Q: What does LDA give for Bi3Sb (Pm) (+2.25% uniaxial strain along [001])?
A: The strain energy is 2.853 meV/atom and the uniaxial stress (+ tensile, − compressive) is 1.141 GPa.

Q: What does PBEsol give for Cu2ZnSnS3Se (P1) (+1.2% uniaxial strain along [010])?
A: The strain energy is 0.437 meV/atom and the uniaxial stress (+ tensile, − compressive) is 0.609 GPa.

Q: What does CHGNet 0.3.0 (machine-learned potential) give for CdHfAs2O8 (I-4m2) (-2.4% biaxial strain in the (001) plane, other dimensions held)?
A: The strain energy is 13.24 meV/atom and the average in-plane normal stress (+ tensile, − compressive) is -7.677 GPa.

Q: What does PBEsol give for WTiO4 (Cmmm) (-2% biaxial strain in the (010) plane) (remark: doubtful: it includes the strain energy of another functional's geometry)?
A: The strain energy is 4.282 meV/atom.

Task: estimate the SevenNet-0 (machine-learned potential) result for NbCr2RuCN (Pm) (+1% biaxial strain in the (001) plane) (remark: doubtful: it relaxed to a cell whose proportions differ from the given one's by over 8%).
Answer: strain energy 1.499 meV/atom and average in-plane normal stress (+ tensile, − compressive) 1.919 GPa

Task: estimate the PBE result for Cs2LaTa2O8 (P4/mmm) (+1.6% uniaxial strain along [100]).
Answer: strain energy 2.342 meV/atom and uniaxial stress (+ tensile, − compressive) 2.703 GPa

Task: estimate the SevenNet-l3i5 (machine-learned potential) result for HfSnO4 (P2/c) (-2.4% biaxial strain in the (010) plane).
Answer: strain energy 8.902 meV/atom and average in-plane normal stress (+ tensile, − compressive) -4.213 GPa

Task: estimate the PBE result for HfGeSiN4 (Cm) (+2.4% biaxial strain in the (001) plane, other dimensions held) (remark: doubtful).
Answer: strain energy 17.29 meV/atom

Task: estimate the PET-OMAD-S (machine-learned potential) result for a sheet of MgSnS2 (+2% uniaxial strain along a shortest lattice vector).
Answer: strain energy 0.951 meV/atom and 2D uniaxial stress σ (positive in tension) 0.484 N/m

Task: estimate the Stillinger-Weber (force field) result for wurtzite ZnS (P63mc) (-1.2% biaxial strain in the (0001) plane).
Answer: strain energy 2.054 meV/atom and average in-plane normal stress (+ tensile, − compressive) -1.514 GPa

Q: What does LDA give for ordered NaMg0.5Zn0.5As (P-4m2) (-1% biaxial strain in the (001) plane)?
A: The strain energy is 1.281 meV/atom and the average in-plane normal stress (+ tensile, − compressive) is -1.021 GPa.

Q: What does MACE-MPA-0 (machine-learned potential) give for ordered In0.5GaAl0.5O3 (Cm) (+2% uniaxial strain along [001], other dimensions held)?
A: The strain energy is 4.002 meV/atom and the uniaxial stress (+ tensile, − compressive) is 5.526 GPa.

Task: estimate the PET-OMAD-S+D3(BJ) (machine-learned potential) result for Cs2SnI6 (Fm-3m) (+1% uniaxial strain along [001]).
Answer: strain energy 0.208 meV/atom and uniaxial stress (+ tensile, − compressive) 0.169 GPa

Q: What does AM05 give for ordered Sn0.5Ge0.5O2 (Cmmm) (+0.5% uniaxial strain along [100])?
A: The strain energy is 0.261 meV/atom and the uniaxial stress (+ tensile, − compressive) is 1.515 GPa.

Q: What does Stillinger-Weber (force field) give for greenockite (CdS) (-2.4% uniaxial strain along [11-20], other dimensions held)?
A: The strain energy is 5.518 meV/atom and the uniaxial stress (+ tensile, − compressive) is -3.078 GPa.

Task: estimate the PBE result for Y3NiAlS7 (P63) (-1% biaxial strain in the (0001) plane) (remark: not the ground state).
Answer: strain energy 1.579 meV/atom and average in-plane normal stress (+ tensile, − compressive) -1.022 GPa

Task: estimate the PET-OMAD-S (machine-learned potential) result for ordered LiTa0.5Nb0.5O3 (R3) (+2% uniaxial strain along [0001], other dimensions held).
Answer: strain energy 3.152 meV/atom and uniaxial stress (+ tensile, − compressive) 4.748 GPa

Q: What does PET-OMat-S (machine-learned potential) give for La2GaAl2As (Imm2) (+1.6% biaxial strain in the (001) plane)?
A: The strain energy is 4.018 meV/atom and the average in-plane normal stress (+ tensile, − compressive) is 1.597 GPa.

Task: estimate the PET-MAD-S 1.6 (machine-learned potential) result for vacancy-ordered double perovskite Cs2PtCl6 (Fm-3m) (+1% uniaxial strain along [111], other dimensions held).
Answer: strain energy 0.200 meV/atom and uniaxial stress (+ tensile, − compressive) 0.209 GPa

Q: What does PBE give for ordered AlP0.25As0.75 (Pmm2) (+1% biaxial strain in the (001) plane)?
A: The strain energy is 1.552 meV/atom and the average in-plane normal stress (+ tensile, − compressive) is 1.078 GPa.

Task: estimate the PET-OMat-S (machine-learned potential) result for Fe6CoPt (P4/mmm) (+1% biaxial strain in the (001) plane, other dimensions held).
Answer: strain energy 2.677 meV/atom and average in-plane normal stress (+ tensile, − compressive) 3.417 GPa

Q: What does MACE-MPA-0 (machine-learned potential) give for PdNi7Ge4Si4 (Pm) (+0.75% biaxial strain in the (001) plane)?
A: The strain energy is 0.730 meV/atom and the average in-plane normal stress (+ tensile, − compressive) is 1.171 GPa.

Task: estimate the rVV10 result for ordered GeS0.25Se0.5Te0.25 (Pm) (+0.75% biaxial strain in the (001) plane).
Answer: strain energy 0.698 meV/atom and average in-plane normal stress (+ tensile, − compressive) 0.570 GPa

Task: estimate the r2SCAN result for BaSr2Sn3O9 (P4/mmm) (+3% biaxial strain in the (001) plane).
Answer: strain energy 23.59 meV/atom and average in-plane normal stress (+ tensile, − compressive) 9.035 GPa

Task: estimate the PBEsol result for ordered Ga0.75Al0.25As (P3m1) (+1.5% biaxial strain in the (0001) plane, other dimensions held) (remark: doubtful).
Answer: strain energy 5.475 meV/atom

Task: estimate the SevenNet-l3i5 (machine-learned potential) result for ordered Hf0.25Zr0.5Ti0.25O2 (P-42m) (+1.5% uniaxial strain along [001], other dimensions held).
Answer: strain energy 2.769 meV/atom and uniaxial stress (+ tensile, − compressive) 5.190 GPa

Q: What does PBEsol give for Nb2TiWO8 (Cm) (+1.5% uniaxial strain along [001], other dimensions held) (remark: doubtful)?
A: The strain energy is 2.438 meV/atom.

Q: What does CHGNet 0.3.0 (machine-learned potential) give for ordered W0.6Mo0.4Si2 (Fmmm) (+2.4% shear strain between [100] and [001])?
A: The strain energy is 0.230 meV/atom and the shearing stress is 0.249 GPa.

Q: What does PET-MAD-S 1.6 (machine-learned potential) give for HfMo3N4 (P-3m1) (+4.5% shear strain between [1-100] and [0001])?
A: The strain energy is 15.55 meV/atom and the shearing stress is 10.68 GPa.

Q: What does EAM (force field) give for Co3NiCu4 (C2) (+1% biaxial strain in the (100) plane)?
A: The strain energy is 2.010 meV/atom and the average in-plane normal stress (+ tensile, − compressive) is 2.719 GPa.

Task: estimate the SevenNet-0 (machine-learned potential) result for Y2Re4SiGeC2 (Amm2) (+0.8% biaxial strain in the (001) plane).
Answer: strain energy 1.202 meV/atom and average in-plane normal stress (+ tensile, − compressive) 1.501 GPa

Task: estimate the GFN1-xTB (tight binding) result for a 2D sheet of WS2 (-0.75% biaxial strain in its plane).
Answer: strain energy 1.487 meV/atom and avg. in-plane σ2D (tension > 0) -1.082 N/m